Calculated properties

* InGaZnO₄ (amorphous, quench rate = 270 K/ps), O atom (neighbours Ga at 1.82 Å (which has 4 O), Zn at 1.95 Å (4 O), In at 2.09 Å (3 O); 2.6 Å from the defect) at an O vacancy (charge 0; the missing O was bonded to 1 In and 3 Zn; nearest metals In at 1.4 Å, Zn at 1.7 Å, Zn at 2.1 Å, Zn at 2.4 Å and Ga at 3.7 Å): r²SCAN (remark: not checked against measurements; a learned potential made the glass; with the core hole its sign may differ) initial-state chemical shift of the O 1s binding energy from its mean in the defect-free film 0.22 eV, initial-state chemical shift of the O 1s XPS binding energy from the same atom's defect-free value 0.50 eV